ZrCuKS3 (Cmcm, no. 63); r2SCAN+rVV10; E_f: -1.50 eV per atom